Computed values

crystal	case	functional	remark	mean ICOHP per F–Y bond, added F with 3 Y neighbours [eV]	average F–Y ICOBI of added F atoms coordinated to 3 Y
HF/fluorinated Y2O3(111) (bixbyite, 1.0 HF per nm² adsorbed on a surface with 3.1 bridging F per nm²)	1.94 nm² supercell	r²SCAN+rVV10	from a provisional projection	-2.22	0.24